1. Cu8 In1 Mg3 (Cm, No. 8), neutral vacancy on the Cu sublattice (site 6 of 6), 36 atoms per supercell: HSE DOS within ~0.4 eV of EF 0.312 states/eV per atom
2. Sc2AsSe (P4/mmm), neutral Ar interstitial, 32-atom cell: GGA-PBEsol DOS within ~0.4 eV of EF 0.399 states/eV per atom
3. L12 PdCu3 (Pm-3m), Ta substituting for Pd, 1 in 8: SCAN+rVV10 DOS within ~0.4 eV of EF 0.398 states/eV per atom
4. Bi1 In3 Sn1 (C2/m, No. 12): r²SCAN (remark: doubtful) DOS within ~0.4 eV of EF 0.424 states/eV per atom